DFT results

crystal; symmetry; method; remark; result; experimental value
Sr2AlSbO6; Fm-3m; a calculation of effective masses (r2SCAN on HSE06's structure, without spin-orbit coupling); -; "hole effective mass in the lightest direction 1.71 mₑ; mh* along the heaviest direction 1.71 mₑ; splitting between the top two valence bands at the VBM 0.00 eV; minimum interband spacing to the next-higher band over near-edge electron states 2.79 eV; minimum splitting between the top two valence bands near the VBM 0.00 eV; energy separation between the CBM and the opposite-spin conduction band edge 0.00 eV"; -
Cs3GaWO6; P1; DFT-r2SCAN; without LO-TO splitting; highest Γ-point phonon frequency 931 1/cm; -
TcSeS; F-43m; DFT-r2SCAN; -; conduction-band effective mass 0.42 mₑ; -
Na2LiSbSe3; P213; r2SCAN+rVV10; -; ΔE vs. competing phases 38 meV atom⁻¹; -
rock-salt PaN; -; DFT-r2SCAN; -; calculated bandgap energy 0.0 eV; -
NiScO3; R3; r2SCAN+U; -; "spin-phonon frequency shift Δω at Γ 66 1/cm; lowest Γ-point optical phonon frequency across both magnetic orders 198 1/cm"; -
Cd2(SO4)S; I-42d; DFT-r2SCAN; -; "m*_DOS,e 0.39 mₑ; effective electron mass mn* in the direction of lowest mass 0.34 mₑ; largest principal value of the conduction-band effective mass tensor 0.43 mₑ; energy of the next band above the CBM at the same k-point, relative to the CBM 2.91 eV; m*_DOS,h 13.69 mₑ; hole effective mass in the lightest direction 3.83 mₑ"; -
KReO4; I41/amd; DFT-r2SCAN; -; "calculated density 4.15 g/cm³; cohesive energy of the solid 5.32 eV/atom"; KReO4 (tetragonal, I41/a): density 4.68 g/cm³